compound	case	method	remark	mean solute segregation energy relative to the most stable bulk Cu site (negative for binding) [eV]
S at the asymmetric 52.2° grain boundary (3 -4 0)/(2 -11 10) (Σ75) in fcc Cu	lowest arrangement found, 8.34 solute atoms per nm²	RPBE	not checked against measurements; the solute changed the boundary's structure; a lower structure may exist	-1.02